Simulation summary

scandium cadmium sulfide Sc₂CdS₄ (space group Fd3̄m); MACE-MPA-0 (machine-learned potential); volume 22.8 Å^3/atom
hafnium cobalt silicide HfCoSi (space group F4̄3m), -1.5% equibiaxial strain in (110); PET-OMat-S (machine-learned potential); volume 15.9 Å^3/atom